Calculated properties

With r²SCAN, we obtain for ScZr2As (space group Cmcm) (remark: metallic, and in good metals electrons carry most of the heat) a bulk/shear modulus ratio of 1.83, a longitudinal sound velocity of 5.37 km s⁻¹, a v_t of 3.02 km s⁻¹, a Debye-averaged speed of sound of 3.36 km s⁻¹, a Debye temperature (Θ_D) of 362 K and a theoretical minimum κ_L of 0.83 W m⁻¹ K⁻¹.
With r²SCAN, we obtain for Hf4CoCu (space group P4/mmm) a calculated electronic band gap of 0.00 eV.